compound  space group  case  theory  remark  work function [eV]
PtIrTiMg (100) surface  No. 119  6.2 Å film  rMS-RPBEl  -  4.29
Pd8Mg (100) surface  No. 139  16.5 Å film  r²SCAN+SOC  -  4.63
ZnY6Se5 (010) surface  No. 12  12.1 Å film  LDA  -  3.10
GaHf5 (010) surface  No. 65  19.6 Å film  LDA  -  4.40
Zn3PdPt2Zr3 (10-10) surface  No. 189  12.4 Å film  LDA  -  3.83
Al2CuPd6 (001) surface  No. 69  18.2 Å film  HSE06  -  4.77
Ag3Pt2Sc3 (10-10) surface  No. 189  12.5 Å film  SG4  -  3.54
V2Al3  P4132  (001) surface, 11.6 Å film  r²SCAN+D3(BJ)-ATM  -  4.24
CaFeNiAs2  -  (100) film, about 8 Å thick  PBEsol  not the ground state  4.22
Rh2Pd13  P-1  (100) surface, 9.0 Å film  PBEsol  -  4.97
Bi2In3Sr2 (100) surface  No. 12  11.2 Å film  HSE06  -  3.64
Rh2NbCa (110) surface  No. 123  8.9 Å film  PBEsol  -  3.65
VHf4C5 (110) surface  No. 139  9.1 Å film  PBEsol  -  3.92
Al3Au2NiZrSc2  -  slab cut parallel to the (010) plane, about 12 Å thick ({10-10} on the underlying hexagonal axes), with Cu for the outermost Au  LDA  -  3.22
InZnPtBa (11-20) surface  No. 160  9.0 Å film  r²SCAN+SOC  -  3.18
rutile CrO2  P42/mnm  (100) surface, 6.6 Å film  vdW-DF-cx  -  6.02
Fe2Co3Ni2  R3m  (11-20) surface, 4.9 Å film  PBEsol  -  4.42
CuAg3 (100) surface  No. 129  5.7 Å film  HSE06  -  4.09
Zn6TiZr5 (010) surface  No. 65  20.7 Å film  BEEF-vdW  -  4.09
RhLa2As2 (11-20) surface  No. 194  4.2 Å film  PBEsol  -  3.65
GaIrYLa (010) surface  No. 38  4.2 Å film  BLYP  -  1.26
Sr5Mg4Zn  P4/mmm  (101) surface, 15.9 Å film  r2SCAN  -  2.85
C14 V2Zr (10-10) surface  -  8.9 Å film  PBEsol  -  3.71
CrAg2O2 (10-10) surface  No. 164  7.6 Å film  r2SCAN  -  4.63
Fe4Mn3 (100) surface  No. 12  8.0 Å film  PBEsol  -  4.15
Co2MnTa (110) surface  No. 225  8.3 Å film  PBEsol  -  4.64
GaY6As2  -  slab cut parallel to the (10-10) plane, about 14 Å thick (on the ordered crystal's own axes)  PBEsol  -  2.96
CsCl-type CoSc (110) surface  -  10.9 Å film  r²SCAN+rVV10  -  4.25
Ca2NiCuSn4  Amm2  (010) surface, 10.9 Å film  LDA  -  4.00
Au3Nb2 (110) surface  No. 139  6.1 Å film  HSE06  -  4.40
Ni3Pt3Co (010) surface  No. 44  9.0 Å film  LDA  -  5.32
Zn4IrSc5 (110) surface  No. 123  9.3 Å film  PBEsol  -  3.81